- a 5-atom Co cluster on bare ZrN(100), unreacted with the surface: RPBE (remark: the same calculation in r2SCAN+rVV10 missed its lab check; the flat form isn't level) energy of the heaped or upright form less the flat-lying form -0.77 eV
- amorphous In-Ga-Zn oxide (In:Ga:Zn = 3:1:1), In atom (neighbours O at 2.04, 2.07, 2.12 and 2.14 Å; nearest metal In at 3.26 Å; 2.08 Å from the defect) with the most spin in its sphere at an O vacancy (charge +1; the missing O was bonded to 3 In; nearest metals In at 2.1 Å, In at 2.1 Å, In at 2.1 Å, Ga at 3.5 Å and In at 3.8 Å): HSE06 on r²SCAN geometries (remark: not checked against measurements; a learned potential made the glass; this method's Ga and In couplings were 30 to 70% too small in two measured radicals; the isotropic part lacks core polarization; this form is never the stable one in HSE06) ¹¹⁵In Fermi contact hyperfine coupling 1261 MHz, principal value of A(¹¹⁵In) with the smallest magnitude 1213 MHz, intermediate-magnitude principal value of the ¹¹⁵In hyperfine tensor 1219 MHz, ¹¹⁵In A-tensor principal value (largest by absolute value) 1352 MHz
- amorphous In-Zn oxide (In:Zn = 2:1), O atom (bonded to 3 In and 1 Zn; 2.85 Å from the defect) at an O vacancy (charge 0; the missing O was bonded to 3 In; nearest metals In at 1.4 Å, In at 2.1 Å, In at 2.4 Å, In at 3.3 Å and In at 3.3 Å): r2SCAN meta-GGA (remark: not checked against measurements; a learned potential made the glass; with the core hole its sign may differ) initial-state O 1s core-level binding energy shift relative to the O average in the defect-free film 0.61 eV, initial-state contribution to the O 1s binding energy shift, referenced to the same atom with no defect present 0.01 eV
- gas-phase reaction GeCl4(C2H4) → GeCl4 + C2H4: ωB97M-V//PBE0-D3(BJ) (remark: not checked against measurements; a ligand is only loosely held) bond-breaking enthalpy at 298 K 5.4 kJ mol⁻¹, ΔrG (298 K, 1 bar) -25 kJ mol⁻¹, ΔrG (500 K, 1 bar) -49 kJ mol⁻¹, ΔrG (700 K, 1 bar) -74 kJ mol⁻¹
- amorphous Al2O3 with 7.2 OH/nm², reaction [C6H6N]* + Mo(cht)(CO)3 → [C6H6N]Mo(cht)(CO)2* + CO (Mo(cht)(CO)3 = tricarbonyl(cycloheptatriene)molybdenum) at a full inhibitor layer of aniline (bound by aniline + OH* → C6H6N* + H2O; 4.5 per nm²), less one molecule per cell,, 1.11 nm² surface unit cell: HSE06-D3(BJ)//r²SCAN+rVV10 (remark: not checked against measurements; a spectator ligand has slipped on or left its metal; from a constrained structure, not a true saddle; one patch of a glass that a learned potential made; the slab has a lower form) ETS relative to the separated reactants 1.62 eV, activation energy from the adsorbed state 2.37 eV
- the aqueous cleavage of the Si-O bond of Si(OSiH3)2(OH)-OSiH3 (a cluster model of SiO2) by H3PO4 with H3O⁺, 3 further explicit waters, etchant at 1 mol/L, its parts already together, associative path: ωB97M-V/SMD//B3LYP-D4 (remark: this method missed its lab check; the change with temperature is unreliable) Gibbs energy of activation at 80 °C taken as the largest increase from the reactants or any preceding minimum 83.3 kJ mol⁻¹, decadic logarithm of the Eyring–Polanyi rate per bond in s⁻¹ at 80 °C with the pre-formed etchant complex at 1 mol dm⁻³ 0.5, Gibbs energy of activation at 160 °C taken as the largest increase from the reactants or any preceding minimum 101.8 kJ mol⁻¹, decadic logarithm of the Eyring–Polanyi rate per bond in s⁻¹ at 160 °C with the pre-formed etchant complex at 1 mol dm⁻³ 0.7
- H on O's site in a stack of monoclinic HfO2(010) between Mo(110) electrodes with 5.6 more O per nm², 1.8 Å from the electrode's outer plane at interface 1, at a site bonded to 2 Hf + 1 Mo, 9.4×10¹³ per cm²: DFT (PBEsol) (remark: one site in one model; not checked against measurements) defect formation energy for electrons exchanged with the electrode Fermi level, with respect to H2 and O2 molecules 4.00 eV
- clean NiAl(110) slab, surface Ni atom (bonded to H, 6 Al and 4 Ni, and to Al of the adsorbate; 0.1 Å above the adsorbate-free surface's top heavy atom; one of 2 alike) beside intact adsorbed AlH3(NMe3), θ = 1.08 nm⁻²: r²SCAN ΔSCF on r²SCAN+rVV10 geometries (remark: its lab check passed, but had no case like this) Ni 2p3/2 binding energy (referenced to the Fermi level, calibrated to one measured line) 853.24 eV, EB(Ni 2p3/2) − EB(substrate Ni 2p3/2) 0.37 eV, initial-state Ni 2p3/2 chemical shift referenced to the substrate signal 0.44 eV, screening component of the substrate-referenced nickel 2p3/2 binding-energy shift -0.07 eV
- gaseous AlMeBr, name: bromo(methyl)aluminium: CCSD(T)//ωB97X-D3(BJ) (remark: not checked against measurements) vertical ionization energy 7.72 eV, EA (vertical) 1.29 eV, adiabatic electron affinity 1.71 eV, vertical detachment energy of the anion 2.09 eV
- β-Si3N4(0001) with 6.0 NH2 and 6.0 NH per nm², reaction N-H* + B2H6 → N-B2H5* + H2 (first ligand exchange), 1.50 nm² cell: r²SCAN+rVV10 (remark: this method missed its lab check on barriers; a higher saddle may lie on the way; other bonds change too; the saddle covers only a later part of the step) activation energy relative to the initial point of the path 1.63 eV, ETS relative to separated reactants 0.85 eV, Ea,rev (from adsorbed products) 1.62 eV
- reaction C6H6* → CHCHCHCHCHCH* on Mo(110): harmonic transition-state theory on r²SCAN+rVV10//rev-vdW-DF2 (remark: the same calculation in rev-vdW-DF2 missed its lab check on barriers) log₁₀ of the forward rate constant kf (s⁻¹) at 200 °C 2.1, log₁₀ of the forward rate constant kf (s⁻¹) at 300 °C 4.0, log₁₀ of the forward rate constant kf (s⁻¹) at 400 °C 5.3, log10 of the reverse rate coefficient in s⁻¹ at 300 °C 0.2, log10 of the reactive sticking coefficient at 300 °C 0.0
- Ga/W co-substituted rutile TiO2 (2 Ga and 1 W per 8 f.u., each replacing one Ti), energetically most favorable arrangement found, no external stress, C2 space group, axes of the rutile parent cell with a ≤ b, single-domain fixed-cell response at 0 K: r²SCAN+rVV10 with PBEsol's Born charges and ε∞ (remark: this method missed its lab check; functionals disagree over twofold along one direction; functionals disagree on whether it's polar; the cell is polar, so this may be a frozen ferroelectric's response; undoped rutile TiO2 comes out much too soft) smallest eigenvalue of the static dielectric tensor 54.4, intermediate principal static dielectric constant 63.6, highest principal value of the static permittivity tensor 269